First-principles data

With r2SCAN+rVV10, we obtain for SrTe<sub>3</sub>O<sub>8</sub> (110) (No. 84) an electron affinity (semilocal DFT) of 1.86 eV and a VBM depth below vacuum (semi-local functional) of 5.05 eV.
With DFT-r2SCAN, we obtain for titanium iron arsenide (Ti<sub>3</sub>FeAs<sub>2</sub>) (No. 26) an enthalpy of formation of -0.8 eV atom⁻¹.
With RPBE, we obtain for HfMo<sub>2</sub> intermetallic (No. 227) an E<sub>ad</sub> of O using RPBE of -2.94 eV, an E<sub>ad</sub> of C using RPBE of 0.45 eV and a ΔE_C* − ΔE_O* (RPBE) of 3.39 eV.
With r2SCANh, we obtain for Cu4ScAl3(SO4)8 (C2/m) a V/N of 13 A^3/atom.
Calculations on AcH2I (P-3m1) with DFT-HSE06 yield a calculated energy band gap of 3.5 eV.
With DFT-r2SCAN, we obtain for ReGaGe (P4/nmm) an enthalpy of formation of 0.0 eV atom⁻¹.
Calculations on SnTaSe2 (P-6m2) with r2SCAN+rVV10 yield a mass per unit volume of 8.17 g/cm3, an energy relative to competing phases of 5 meV atom⁻¹, an E<sub>coh</sub> of 5.00 eV atom⁻¹ and a total DOS at the Fermi energy of 0.30 per eV per atom.
With DFT-r2SCAN, we obtain for Ni2In-type Zr<sub>2</sub>Al (21-30) a γ<sub>surf</sub> of 1.9 J/m².
Calculations on mercury cadmium telluride (Hg<sub>2</sub>CdTe<sub>3</sub>) (No. 9) with DFT-HSE06 yield a calculated energy band gap of 0.5 eV.
Calculations on the (100) surface of BaGe6 (Cmcm) with DFT-r2SCAN yield a γ<sub>surf</sub> of 0.5 J/m².
Calculations on Ti<sub>3</sub>SiO (010) (No. 63) (slab: large) with RPBE yield an E<sub>ad</sub> of H using RPBE of -0.84 eV.
With r2SCAN+rVV10, we obtain for La2MgCu2 (P4/mbm) an enthalpy of formation of -0.2 eV atom⁻¹.
With DFT-r2SCAN, we obtain for half-Heusler TiCoSb (110) (NSP calculation) a VBM depth below vacuum of 4.4 eV.
Calculations on Mo<sub>2</sub>BC (010) (No. 63) with DFT-r2SCAN yield a work function φ of 4.1 eV.
Calculations on a Na interstitial in gadolinium zirconium oxide (Gd<sub>2</sub>ZrO<sub>5</sub>) (No. 63) with DFT-r2SCAN (remark: may include the filling of a band) yield an E<sub>bind</sub> (single Na interstitial) of -1.05 eV and a voltage on addition of one Na atom of -1.05 V.
With DFT-HSE06, we obtain for lead magnesium niobium oxide (PbMg<sub>15</sub>Nb<sub>32</sub>O<sub>96</sub>) (No. 5) a calculated energy band gap of 3.5 eV.